Simulation summary

* TlInS (space group Cmcm), on the lattice of KInS: GGA-PBEsol (remark: without LO-TO splitting) highest phonon wavenumber at q = 0 (without LO–TO splitting) 221 cm⁻¹
* ordered AgAl0.5In0.5O2 (space group No. 12): DFT-LDA cell volume per atom 12.3 Å3/atom
* ordered PbSi1.5Ge0.5C2 (space group No. 119): PBEsol+SOC density of electronic states g(E) within roughly 0.2 eV on either side of the Fermi level 0.114 states/eV per atom
* BaSnPbO3 (space group No. 9): DFT-LDA (remark: doubtful: it includes the strain energy of another functional's geometry) excess enthalpy over a mechanical mixture of C2/c BaSn2O3 and C2/c BaPb2O3 -7.663 meV per atom